Ru(0001) (clean surface), reaction HfI4 → HfI3* + I* at a full inhibitor layer of trimethoxy(propyl)silane (bound by Si(nPr)(OMe)3 → SiC6H15O3* + ½ H2; 1.9 per nm²), less one molecule per cell,, 1.57 nm² cell
functional: r2SCAN+rVV10
remark: an unconfirmed saddle
Bader charge of the reacting Ru atom at the transition state: 0.00 e
Bader charge of the reacting Hf atom at the transition state: 1.68 e
Bader charge of the reacting I atom at the transition state: -0.34 e